Calculated properties

Q: What does r2SCAN meta-GGA give for the (101) YCo2B2 surface (I4/mmm, #139) (13.3 Å film)?
A: The work function φ is 4.8 eV.

Q: What does HSE06 hybrid DFT give for diamond cubic silicon?
A: The calculated energy band gap is 1.2 eV.
In experiments on it, the band gap is 1.1 eV (diamond structure, 0 K).